formula & symmetry & system & method & remark & result \\
\hline
c-boron nitride & - & Br$_{i}$ migration, path: the lowest for long-range travel, charge -1 & r²SCAN & a rival form or path lies close; not checked against measurements & pressure derivative of the migration barrier, dE_m/dP -2.4 Å^3; rate of change of the diffusion barrier with equibiaxial tensile strain in the (001) plane, lowest value over orientations 40 meV/%; rate of change of the diffusion barrier with equibiaxial tensile strain in the (001) plane, highest value over orientations 122 meV/%; lowest (signed) strain coefficient of the migration energy among orientations, under uniaxial tension along [110] -105 meV/%; largest (most positive) strain coefficient of the migration energy among orientations, under uniaxial tension along [110] 146 meV/% \\
hexagonal lanthana & - & hydrogen-vacancy pair (H$_{i}$–V$_{O}$), charge +1, at a 6-fold site of O, D3d symmetry, local vibrational mode: the highest of 2 & RPBE at r²SCAN's lattice & the H fills the vacancy & harmonic vibrational frequency (70-site supercell, single k-point) 762 cm-1 \\
wurtzite aluminum nitride & - & lithium-calcium pair (Li$_{Al}$–Ca$_{Al}$), charge 0, spin 1/2, about C1 symmetry, nucleus: Al with 4 N at 1.84 to 1.99 Å, 1.99 Å from the atom with the most spin & HSE06 & the isotropic part lacks core polarization & principal ²⁷Al hyperfine coupling of smallest magnitude -1.06 MHz; ²⁷Al principal hyperfine constant A$_{ii}$ (middle in magnitude) -6.30 MHz; largest-magnitude principal value of the ²⁷Al hyperfine tensor -7.10 MHz \\
In on Si's site with added H near the interface of pseudomorphic Si0.75Ge0.25 on Si(001) & - & 3.4 Å into the Si from interface 1 & HSE06 & one site in one model; the passivant doesn't stay bonded at the defect; this method missed its lab check & isotropic hyperfine coupling constant A$_{iso}$ of the 1H nucleus with the most spin density, charge state -1 540.5 MHz \\
a-Si$_{3}$N$_{4}$ whose surface holds 4.3 F and 4.3 NH per nm² & - & intact adsorbed AlMe2Cl, surface coverage 0.86 nm⁻² & r²SCAN on r²SCAN+rVV10 geometries & one small patch, and a learned potential made the glass; the surface is metastable, as it has a lower form & ΔE$_{vac}$ relative to the adsorbate-free surface 0.95 eV \\
bare tetragonal SrTiO3(001), SrO-ended & - & ordered monolayer of the amine C8H19N (R-NH2 → RNH2*, R = octyl) & BEEF-vdW on rev-vdW-DF2 geometries & not checked against measurements; a small difference, which magnifies errors & differential reaction energy per molecule from 3.30 to 4.95 molecules/nm² (negative = favorable) -1.1 eV \\
alpha-molybdenum(VI) oxide & - & boron-on-molybdenum substitution (B$_{Mo}$), optimal growth conditions for doping, B at -4.79 eV and Mo at -4.98 eV on a chemical-potential scale where the pure elements are 0 & r²SCAN+rVV10 with HSE06 band edges & not checked against measurements & energy of defect formation with the Fermi level at the gap centre 3.72 eV \\
reaction Ru(dmbd)(CO)3* → Ru(dmbd)(CO)2* + CO* on Ru(10-15) precovered with 5.9 NH per nm² & - & 1.69 nm² cell, dmbd: 2,3-dimethylbutadiene & harmonic transition-state theory on RPBE//rev-vdW-DF2 & the layer rearranges into a higher form than its reference, and a lower one may exist; an adsorbed state may be short-lived; the barrier may be far too high, as the path may not begin at the reactant's lowest pose; the search may have missed a lower arrangement of the layer; the barrier may be far too high, as the top wasn't joined to the reactant; no saddle, as the path falls straight to the products; may be too fast, as any rise to the separated fragments isn't counted & log10 of the forward rate constant in s⁻¹ at 200 °C 12.2; log10 of the forward rate constant in s⁻¹ at 300 °C 12.4; log10 of the forward rate constant in s⁻¹ at 400 °C 12.6 \\
molybdenum monocarbide & P$\bar{6}$m2, #187 & vacancy-mediated indium diffusion, at a C lattice site with a paired C vacancy, rich limits bounded by the pure elements or by spontaneously forming vacancies, no competing compounds included & r²SCAN & this method missed its lab check; an upper bound; diffusion in real samples may be far faster & Mo-rich activation energy for diffusion via equilibrium vacancies 3.81 eV; C-rich activation energy for diffusion via equilibrium vacancies 4.24 eV \\
amorphous In-Zn oxide (In:Zn = 1:3) & - & H atom (neighbours Zn at 1.62 Å (which has 3 O), Zn at 1.66 Å (3 O); nearest O at 2.45 and 2.49 Å) at an O vacancy with one H 3.0 Å away (charge -1; as H on metal; the missing O was bonded to 1 In and 3 Zn; the metals nearest to the vacant site are Zn at 1.4 Å, Zn at 1.5 Å, In at 2.1 Å, Zn at 2.5 Å and Zn at 3.2 Å) & LAK on r²SCAN geometries & such values missed their lab check, which had only other elements; a learned potential made the glass; it may ionize in a larger cell; metals trap two of the electrons, and in HSE06 such forms are almost never as stable as charge +1; the sign means little, as η is near 1 & quadrupolar coupling C_Q(²H) 0.055 MHz; η$_{Q}$ 0.97 \\
ZrF$_{4}$ + SiH$_{2}$Cl$_{2}$ → ZrHF$_{3}$ + SiHCl$_{2}$F (gas-phase ligand exchange) & - & - & CCSD(T)//ωB97X-D3(BJ) & not checked against measurements; its basis overbinds saddles with such heavy atoms, so the barrier is probably too low & relative enthalpy ΔH of the singlet TS in step 2 of 2 at 298 K (separated reactants as zero) 63.1 kJ/mol \\
O interstitial defect in the vicinity of the monoclinic HfO$_{2}$(001)/a-SiO$_{2}$ interface & - & 2.2 Å into the monoclinic HfO2 from interface 1, bonded to 2 Hf + 1 O at charge +2, bonded to 2 Hf + 1 Si at charge -2 & TASK & one site in one model; shallow levels aren't counted; the defect moves or rebonds away from this site; its depth differs with its charge & thermodynamically stable charge state at E$_{F}$ = E$_{VBM}$ of monoclinic HfO$_{2}$ 2 e; stable charge with the Fermi level at the CBM of monoclinic HfO$_{2}$ -2 e \\
pristine GaP(110) surface & - & etch step (*P)2(*PH)GaBr → the surface without it + GaBr(g) (GaBr leaving; once the site has reacted with 1 HBr), cell area 1.25 nm² & r²SCAN+rVV10 & a structure isn't fully relaxed; it's only for a move to another site; its electronic state is in doubt; the saddle may be that of another motion & Ga–P separation at the saddle point (shortest of 3 bonds broken in the reaction) 2.94 Å; length of the longest of 3 scissile Ga-P bonds in the transition-state geometry 5.17 Å; lower bound on the barrier's imaginary frequency along the reaction coordinate at the transition state 182 cm-1 \\
P_Cl in free-standing monolayer β-ZrNCl & - & - & r²SCAN+rVV10 & such values missed their lab check & ε(0/-1) − E$_{v}$ 1.82 eV; E$_{c}$ − ε(0/-1) 0.37 eV; ε(0/-1) vs. vacuum -5.13 eV; ε(-1/-2) − E$_{v}$ 2.39 eV; E$_{c}$ − ε(-1/-2) -0.20 eV; ε(-1/-2) vs. vacuum -4.56 eV \\
Si(111), with one Cl on each top Si atom & - & etch step (*Si)3SiCl + NH3(g) → (*Si)3Si(NH2) + HCl(g) (NH3 replacing Cl), 1.15 nm² cell & transition-state theory on HSE06-D3(BJ)//r²SCAN+rVV10 with a CCSD(T) cluster correction & r2SCAN+rVV10 missed its lab check on barriers & log10 of the elementary-step rate per free surface site in s⁻¹ from the gas at p = 1 Torr and T = 25 °C -15.4; log10 of the elementary-step rate per free surface site in s⁻¹ from the gas at p = 1 Torr and T = 250 °C -8.2; log10 of the elementary-step rate per free surface site in s⁻¹ from the gas at p = 1 Torr and T = 600 °C -4.3; log10 of the forward rate constant (s⁻¹) at 25 °C, starting from the adsorbed reactant -8.8 \\
monoclinic ZrO2 & P21/c & Ag on Zr's site, charge -2, spin 1/2, about C1 symmetry, nucleus: O with 3 Zr at 2.15 to 2.23 Å and 1 Ag at 2.21 Å, 2.21 Å from the atom with the most spin & PBEsol on HSE06 geometries & - & ¹⁷O hyperfine coupling (A$_{xx}$ + A$_{yy}$ + A$_{zz}$)/3 -44.2 MHz; anisotropic ¹⁷O hyperfine coupling constant b (A∥ = a + 2b) -20.3 MHz; ¹⁷O NQCC -2.22 MHz; ∫(ρ↑ − ρ↓) dV over the atom's Voronoi cell 0.129 electrons \\